rev-vdW-DF2 predicts that the (112̄0) surface of trigonal Mg₆Pd₂Zn (space group P3̄m1) (9.2 Å film) (remark: doubtful) has a DOS within ~0.2 eV of E_F of 0.372 states/eV per atom. r2SCAN predicts that substitutional Pt on the Rh site in tetragonal YRh₄Ge₂ (space group P4₂/mnm) (1 in 16) has a DOS within ~0.4 eV of E_F of 0.608 states/eV per atom.